First-principles data

crystal & functional & remark & result \\
\hline
a single Zn adatom on monolayer 1T-SnS2 & r2SCAN+rVV10 & - & nearest-neighbor S distance at the lowest-energy site 2.30 angstrom; height above the topmost atom of the clean surface at the most stable adsorption site 0.07 angstrom; q$_{Bader}$ at the most stable adsorption site 0.80 e; absolute Hirshfeld spin moment of the adatom at its most stable site 0.00 μB \\
single Ti adatom on monolayer WS$_{2}$ under 3% of biaxial tension & r2SCAN+rVV10 & may depend on the cell and k-mesh & adatom–S bond length (shortest) at the lowest-barrier diffusion transition state 2.36 angstrom; height above the topmost atom of the clean surface at the saddle point of the lowest-barrier hop 1.55 angstrom; Bader charge at the saddle point of the lowest-barrier hop 1.03 e; magnitude of the adatom's Hirshfeld magnetic moment (spin only) at the easiest hop's transition state 2.42 μB \\
a single Au adatom on monolayer 1T-PtS2 & r2SCAN+rVV10 & - & adatom–S bond length (shortest) at the lowest-barrier diffusion transition state 2.28 angstrom; height above the topmost atom of the clean surface at the saddle point of the lowest-barrier hop 2.16 angstrom; Bader charge at the saddle point of the lowest-barrier hop -0.01 e; magnitude of the adatom's Hirshfeld magnetic moment (spin only) at the easiest hop's transition state 0.51 μB \\